First-principles data

* cubic Zr₃ScO (space group Pm3̄m): MACE-MPA-0 (machine-learned potential) aggregate compressional wave velocity VP 5.562 km s⁻¹, transverse wave speed cT in a polycrystalline solid 3.123 km s⁻¹, Debye temperature from elastic wave velocities 388.8 K
* cubic CsAsN₂ (space group Fd3̄m): PBEsol aggregate compressional wave velocity VP 5.973 km s⁻¹, transverse wave speed cT in a polycrystalline solid 3.501 km s⁻¹, Debye temperature from elastic wave velocities 451.7 K
* cubic AlNiCuMg (space group F4̄3m): PET-OMat-S (machine-learned potential) aggregate compressional wave velocity VP 5.781 km s⁻¹, transverse wave speed cT in a polycrystalline solid 3.138 km s⁻¹, Debye temperature from elastic wave velocities 438.0 K
* cubic RhScLiP (space group F4̄3m): PET-MAD-S 1.6 (machine-learned potential) aggregate compressional wave velocity VP 5.753 km s⁻¹, transverse wave speed cT in a polycrystalline solid 2.713 km s⁻¹, Debye temperature from elastic wave velocities 376.8 K
* monoclinic AlInBP₃ (space group Cm): PBEsol aggregate compressional wave velocity VP 6.710 km s⁻¹, transverse wave speed cT in a polycrystalline solid 3.820 km s⁻¹, Debye temperature from elastic wave velocities 478.9 K
* cubic RhYTe (space group F4̄3m): SevenNet-0 (machine-learned potential) aggregate compressional wave velocity VP 4.345 km s⁻¹, transverse wave speed cT in a polycrystalline solid 1.816 km s⁻¹, Debye temperature from elastic wave velocities 213.8 K
* Ba4Tl3InBiAs3 (space group Cm): PBEsol aggregate compressional wave velocity VP 2.895 km s⁻¹, transverse wave speed cT in a polycrystalline solid 1.616 km s⁻¹, Debye temperature from elastic wave velocities 165.2 K
* LaEuPd6Au4 (space group Immm): r²SCAN aggregate compressional wave velocity VP 3.973 km s⁻¹, transverse wave speed cT in a polycrystalline solid 2.012 km s⁻¹, Debye temperature from elastic wave velocities 249.9 K
* monoclinic TaHfTiGe₆ (space group P2): PBEsol aggregate compressional wave velocity VP 5.419 km s⁻¹, transverse wave speed cT in a polycrystalline solid 3.324 km s⁻¹, Debye temperature from elastic wave velocities 432.3 K
* cubic InPt₄Y (space group F4̄3m): PET-OMat-S (machine-learned potential) aggregate compressional wave velocity VP 3.985 km s⁻¹, transverse wave speed cT in a polycrystalline solid 1.960 km s⁻¹, Debye temperature from elastic wave velocities 247.3 K
* Al2Ga2PAsSb2 (space group Amm2): PBEsol aggregate compressional wave velocity VP 4.962 km s⁻¹, transverse wave speed cT in a polycrystalline solid 2.820 km s⁻¹, Debye temperature from elastic wave velocities 319.3 K
* cubic AlAg₄Sc (space group F4̄3m): PBEsol aggregate compressional wave velocity VP 4.636 km s⁻¹, transverse wave speed cT in a polycrystalline solid 2.370 km s⁻¹, Debye temperature from elastic wave velocities 301.1 K
* cubic BiNaK₂ (space group F4̄3m): PET-OMat-S (machine-learned potential) aggregate compressional wave velocity VP 2.425 km s⁻¹, transverse wave speed cT in a polycrystalline solid 1.240 km s⁻¹, Debye temperature from elastic wave velocities 124.6 K
* monoclinic GaInMg₂Li₂O₆ (space group C2): SG4 aggregate compressional wave velocity VP 7.291 km s⁻¹, transverse wave speed cT in a polycrystalline solid 4.338 km s⁻¹, Debye temperature from elastic wave velocities 674.0 K
* Cd5ZnSe2S2Te2 (space group Cm): PBEsol aggregate compressional wave velocity VP 3.662 km s⁻¹, transverse wave speed cT in a polycrystalline solid 1.732 km s⁻¹, Debye temperature from elastic wave velocities 191.6 K
* orthorhombic Rh₂MoW (space group Cmmm): PBEsol aggregate compressional wave velocity VP 6.166 km s⁻¹, transverse wave speed cT in a polycrystalline solid 3.459 km s⁻¹, Debye temperature from elastic wave velocities 471.6 K
* cubic BiHgBaRb (space group F4̄3m): PET-MAD-S 1.6 (machine-learned potential) aggregate compressional wave velocity VP 2.437 km s⁻¹, transverse wave speed cT in a polycrystalline solid 1.408 km s⁻¹, Debye temperature from elastic wave velocities 136.6 K
* TaWNb (space group Amm2): PBEsol aggregate compressional wave velocity VP 4.537 km s⁻¹, transverse wave speed cT in a polycrystalline solid 1.972 km s⁻¹, Debye temperature from elastic wave velocities 258.9 K
* orthorhombic NiIrCoAl (space group Pmmm): HISS (remark: doubtful: it relaxed to a cell whose proportions differ from the given one's by over 8%) aggregate compressional wave velocity VP 4.827 km s⁻¹, transverse wave speed cT in a polycrystalline solid 2.279 km s⁻¹, Debye temperature from elastic wave velocities 326.0 K
* cubic NiZnP (space group F4̄3m): PET-OMat-S (machine-learned potential) aggregate compressional wave velocity VP 5.000 km s⁻¹, transverse wave speed cT in a polycrystalline solid 2.158 km s⁻¹, Debye temperature from elastic wave velocities 301.4 K
* cubic MgBa₂SbO₆ (space group Fm3̄m): SevenNet-0 (machine-learned potential) aggregate compressional wave velocity VP 5.314 km s⁻¹, transverse wave speed cT in a polycrystalline solid 2.872 km s⁻¹, Debye temperature from elastic wave velocities 393.8 K
* monoclinic AlGa₂PAs₂ (space group Cm): PBEsol aggregate compressional wave velocity VP 5.532 km s⁻¹, transverse wave speed cT in a polycrystalline solid 3.184 km s⁻¹, Debye temperature from elastic wave velocities 376.4 K
* monoclinic CdZn₃S₂Se₂ (space group Cm): PBEsol aggregate compressional wave velocity VP 4.493 km s⁻¹, transverse wave speed cT in a polycrystalline solid 2.269 km s⁻¹, Debye temperature from elastic wave velocities 269.9 K
* Y2ScRh3Ni3In3 (space group Imm2): PBEsol aggregate compressional wave velocity VP 4.417 km s⁻¹, transverse wave speed cT in a polycrystalline solid 1.786 km s⁻¹, Debye temperature from elastic wave velocities 235.8 K